First-principles data

- GaPt7 (Fm-3m): GFN1-xTB (tight binding) Hill shear modulus 6.53 GPa, isotropic Young's modulus in the Voigt–Reuss–Hill (VRH) scheme 19.37 GPa, elastic tensor component C11 213.6 GPa, elastic tensor component C12 168.8 GPa, elastic tensor component C44 1.88 GPa, isotropic Poisson ratio (VRH) 0.482
- hcp Ni (P6₃/mmc): PET-OMat-S (machine-learned potential) Hill shear modulus 77.28 GPa, isotropic Young's modulus in the Voigt–Reuss–Hill (VRH) scheme 205.8 GPa, elastic tensor component C11 327.6 GPa, elastic tensor component C12 153.9 GPa, elastic tensor component C13 127.0 GPa, elastic tensor component C33 361.3 GPa [experiment: Ni (Fm-3m): shear modulus = 80 GPa, Young's modulus = 207 GPa (bulk)]
- Al₆P₅As (Pm): PET-OMAD-S (machine-learned potential) Hill shear modulus 41.24 GPa, isotropic Young's modulus in the Voigt–Reuss–Hill (VRH) scheme 105.6 GPa
- La₂FeAlO₆ (R-3): PET-OMat-S (machine-learned potential) Hill shear modulus 89.02 GPa, isotropic Young's modulus in the Voigt–Reuss–Hill (VRH) scheme 182.6 GPa